* the gas-phase reaction PMe3 → PMe2 + Me: a collision-limit estimate on ωB97M(2)//PBE0-D3(BJ) (remark: not checked against measurements) log10 of an upper bound on the high-pressure rate constant in s⁻¹ at 200 °C -15.7, log10 of an upper bound on the high-pressure rate constant in s⁻¹ at 300 °C -9.7, log10 of an upper bound on the high-pressure rate constant in s⁻¹ at 400 °C -5.5
* orthorhombic calcium monosilicide (CaSi) in No. 63, stoichiometric crystal: r2SCAN + transition-state theory with r2SCAN vibrations (remark: this method missed its lab check on diffusion in compounds; a lower path may exist; uses lower magnetic states in which it wasn't relaxed) Arrhenius activation energy of the b-axis net-transport diffusion coefficient (not the tracer one) of Si at 300 °C 3.32 eV, lg D of Si parallel to b at 100 °C, mass-transport diffusivity rather than tracer diffusivity, D in cm² s⁻¹ -43.9, lg D of Si parallel to b at 300 °C, mass-transport diffusivity rather than tracer diffusivity, D in cm² s⁻¹ -28.2, lg D of Si parallel to b at 400 °C, mass-transport diffusivity rather than tracer diffusivity, D in cm² s⁻¹ -23.8, D0 of Si for net transport (not tracer), ∥ b 10 cm²/s, b-axis diffusion activation volume of Si for net transport, not tracer diffusion -0.04 atomic volumes
* amorphous InGaZnO4 (cooled at 270 K/ps), O atom (bonded to 2 In, 1 Ga and 1 Zn; 3.04 Å from the defect) at interstitial H (charge -1; as a hydroxyl; nearest metals Zn at 2.4 Å, Ga at 2.4 Å, Ga at 2.5 Å, In at 2.7 Å and Zn at 2.7 Å): LAK on r2SCAN geometries (remark: such values missed their lab check; a learned potential made the glass; the structure isn't a minimum in HSE06; it may ionize in a larger cell; metals trap two of the electrons, and in HSE06 such forms are almost never as stable as charge +1) electric quadrupole coupling constant C_Q of the O-17 nucleus 2.14 MHz
* Ga-Zn-O in the amorphous phase (Ga:Zn at. ratio 1:1), O atom (bonded to 3 Ga; 2.42 Å from the defect) at an O vacancy holding two H (charge +2; as one H on metal and a hydroxyl; the missing O was bonded to 2 Ga and 2 Zn; nearest metals Ga at 1.8 Å, Zn at 2.6 Å, Zn at 2.9 Å, Ga at 3.0 Å and Zn at 3.1 Å): r²SCAN (remark: such values missed their lab check; a learned potential made the glass) electric quadrupole coupling constant C_Q of the O-17 nucleus 5.09 MHz, quadrupolar asymmetry 0.45
* Mo(CH2CHCHCH2)2(CH2CHCHCH) adsorbed on Mo(110): r2SCAN+rVV10//rev-vdW-DF2 (remark: the same calculation in rev-vdW-DF2 missed its lab check) ΔEf (vs. Mo(s), CH4(g), H2(g)) 7.98 eV
* CH4/Si(100)-(2×1)-H (one H bonded to each dimer atom), coverage 0.85 per nm², intact: RPA@PBEsol//r2SCAN+rVV10 (remark: not checked against measurements) ΔE_ads (negative means binding) -0.09 eV
* regular Al-O bond near the interface of Al2O3 on As-terminated In0.5Ga0.5As(001), 1.0 Å into the amorphous Al2O3 from interface 1, the upper As-terminated (001) face of In0.5Ga0.5As against Al2O3, total charge 0, reaction: Al-O + H2O → Al-OH + H-O: r2SCAN + harmonic transition-state theory (remark: one path at one site in one model; the bonds that change differ from those named; only H's modes are counted; no tunnelling; not checked against measurements) KIE (kH/kD) of the reverse reaction at 125 °C 3.3, KIE (kH/kD) of the reverse reaction at 400 °C 2.2
* zincblende SiGe, C_i center, an ordered alloy, charge 0, C2v symmetry, local vibrational mode: the 3rd highest of 3, mostly of atoms other than the defect's C: r²SCAN fraction of the mode's kinetic energy on a Si atom 1.79 Å from the defect's C atom (larger fraction of 2 such atoms) 0.44, fraction of the mode's kinetic energy on a Si atom 1.79 Å from the defect's C atom (smaller fraction of 2 such atoms) 0.44, kinetic energy fraction of the mode localized on a Ge neighbor at 1.84 Å from the defect C 0.07
* β-Si3N4(0001) with mixed OH/NH termination (6.0 and 6.0 groups per nm², respectively), reaction O-H* + HfCl4 → O-HfCl3* + HCl, 1.50 nm² cell: ωB97M-V//r2SCAN+rVV10 (remark: not checked against measurements; the slab has a lower form) ΔE, separated reactants → adsorbed products -0.33 eV, ΔEr for non-interacting reactants going to non-interacting products 0.06 eV, E(separated products) − E(separated reactants), with the surface annealed -0.20 eV, byproduct desorption energy, E_des 0.39 eV
* bare Ru(0001), Cl atom (in Cl4Ta; bonded to Ta, and to Ru of the surface; one of 3 alike) of the adsorbed product of the step TaCl5 → TaCl4* + Cl*, coverage 0.99 per nm²: r2SCAN ΔSCF on r2SCAN+rVV10 geometries (remark: its lab check passed, but had no case like this; the product may have lower forms) Cl 2p3/2 core-level binding energy relative to EF (calibrated against one experimental peak) 198.83 eV
* amorphous HfO2 with 6.7 OH per nm², reaction OH* + PhPO3H2 → C6H6O3P* + H2O (with further changes of bonds; PhPO3H2 = phenylphosphonic acid), 1.19 nm² cell, gas at 10 Pa: transition-state theory on r2SCAN+rVV10 (remark: this method missed its lab check on sticking probabilities; one patch of a glass that a learned potential made; other bonds change too; with estimated vibrations) log10(r_net / s⁻¹) per site at 150 °C, competing reactions neglected 4.3, log10(r_net / s⁻¹) per site at 250 °C, competing reactions neglected 4.3, log10(r_net / s⁻¹) per site at 350 °C, competing reactions neglected 4.2, log10(r_net / s⁻¹) per site at 450 °C, competing reactions neglected 4.2
* clean Cu(111) surface, HfCl4 adsorbed on a full inhibitor layer of butylphosphonic acid (bound by BuPO3H2 → PC4H10O3* + ½ H2; 5.4 per nm²), 1.48 nm² cell: r2SCAN+rVV10 (remark: not checked against measurements) non-dissociative adsorption energy (negative if bound) -0.32 eV
* the aqueous equilibrium [In(C6H5N3)(H2O)5]³⁺ + H2O ⇌ [In(C6H4N3)(H2O)6]²⁺ + H⁺, ligand, in any protonation state: benzotriazole: ωB97M-V/SMD//B3LYP-D4 with no outer waters and a literature proton hydration energy (remark: this method missed its lab check; the method's mean absolute error on like measurements is 4.1 log units) acid ionization constant (pK_a) at 25 °C 1.9, standard Gibbs energy of reaction (ΔrG°) at 25 °C 10.8 kJ/mol
* amorphous 5:1:3 indium-gallium-zinc oxide, In atom (neighbours O at 2.14, 2.20, 2.21, 2.29 and 2.34 Å; H at 1.81 Å; nearest metal Zn at 2.96 Å; 1.81 Å from the defect) at interstitial H (charge -1; as H on metal; nearest metals In at 1.8 Å, In at 2.3 Å, In at 2.4 Å, Zn at 2.7 Å and In at 3.4 Å): LAK ΔSCF on r2SCAN geometries (remark: not checked against measurements; a learned potential made the glass; usually not the lowest form at this charge; includes a lasting rearrangement of the glass; without the cell's charged background, about 0.2 eV higher per unit of positive charge) EB(In 3d) − ⟨EB(In 3d, defect-free film)⟩ 0.00 eV
* (101) surface of α-cristobalite SiO2 with 4.9 Q³ silanols/nm², gain peak (mostly the O-H stretch of OH bonded to Ru and Si) in the infrared difference spectrum (after less before, reacting groups only, field normal to the surface, 20 cm-1 line width) of the step O-H* + Ru(EtCp)(dmpd) → O-Ru(EtCp)* + Hdmpd (dmpd = 2,4-dimethylpentadienyl), 1.6 nm² cell: r2SCAN+rVV10 (remark: not checked against measurements; the product may have lower forms) per-cell gain in infrared absorption intensity, given as that of one equally tall line 7.2 km/mol
* adlayer of OH on the Si termination of C54-structured TiSi2(111), 1.36 nm² cell: RPBE//rev-vdW-DF2 (remark: not checked against measurements; the surface itself rearranges; at best metastable in rev-vdW-DF2; lies above a mixture of thinner and denser layers in rev-vdW-DF2; may be far too high, as forms that rebuild the surface were set aside) mean reaction energy per adsorbate for forming the adlayer from H2O(g) and H2(g), at 16.1 nm⁻² -0.45 eV